DFT results

AgIn [Amm2] / SevenNet-l3i5 (machine-learned potential) / formation energy 0.01 eV/atom